First-principles data

## cadmium tin selenide Cd2SnSe4 (space group Fmm2)
r2SCAN results
average electron effective mass: 0.18 mₑ

## Ge8Si7Sn (space group Pmm2), neutral Si monovacancy (VSi) (site 1 of 5), vs. pure elements, 32 atoms/cell
PBEsol results
defect formation enthalpy ΔH_f: 1.41 eV

## scandium hafnium boride ScHf2B6 (space group P-31m), W atom occupying a Hf lattice site (WHf), 1 in every 12 substituted
rSCAN results
mean density of states in a window of roughly ±0.4 eV centred on E_F: 0.129 states/eV per atom

## yttrium silver selenide YAgSe2 (space group P-42_1m), (100) facet, 6.6-Å-thick slab
HSE06 results
average nearest-neighbor distance: 2.566 Å
film thickness measured between the outermost atomic centers: 6.459 Å
separation of the closest pair of atoms: 2.484 Å

## Pd-Al-Bi compound Pd9Al2Bi (space group P4/mmm), Cu atom occupying a Pd lattice site (CuPd) (site 1 of 4), 1 in every 36 substituted
HSE06 results
mean density of states in a window of roughly ±0.4 eV centred on E_F: 0.373 states/eV per atom

## Ta-Pd compound TaPd8 (space group I4/mmm)
r2SCAN results
formation energy per atom: -0.34 eV/atom

## B2 PtAl (space group Pm-3m), (110) surface, 4.3 Å film
PBEsol results
workfunction: 5.02 eV

## Au-Ag-In compound AuAg2In (space group P-3m1), (10-10) facet, 13.1-Å-thick slab
PBEsol results
surface energy σ: 0.53 J/m²

## scandium tantalum niobium carbide Sc3TaNb2C6 (space group C2/m), (010) facet, 9.5-Å-thick slab
HSE06 results
remark: doubtful: it includes the strain energy of another functional's geometry
surface energy σ: 3.10 J/m²

## gallium aluminum nitride GaAl3N4 (space group Cc), O atom occupying a N lattice site (ON) (site 4 of 4), 1 in every 16 substituted
r2SCAN results
lattice parameter along the a axis: 10.82 Å
unit cell dimension b: 6.226 Å
c-axis lattice parameter: 5.390 Å
average distance from the impurity site to the 4 nearest atoms: 1.975 Å
volume change per atom: 0.498 %

## In2SeTe (space group P-3m1)
r²SCAN+rVV10 results
average electron effective mass: 0.11 mₑ

## Al3P2Sb (space group Imm2), (010) facet, 12.1-Å-thick slab
r2SCAN results
calculated band gap E_g: 0.62 eV

## yttrium nickel germanide YNiGe2 (space group Cmcm), (001) facet, 4.1-Å-thick slab
LDA results
remark: doubtful: it includes the strain energy of another functional's geometry
surface energy σ: 1.48 J/m²

## lanthanum iodide La2I5 (space group P2_1/m), (010) facet, 8.6-Å-thick slab
r2SCAN results
average nearest-neighbor distance: 3.159 Å
film thickness measured between the outermost atomic centers: 7.470 Å
separation of the closest pair of atoms: 3.063 Å

## barium titanium vanadium oxide BaTiV2O8 (space group P-3m1), (10-10) facet, 4.8-Å-thick slab
r2SCAN results
conduction band minimum below the vacuum level: 3.86 eV

## In6AlGaPtO8 (space group F-43m)
PBEsol results
remark: doubtful
one-third of the trace of the high-frequency dielectric tensor: 7.339
n_avg (long-wavelength limit, mean over directions): 2.709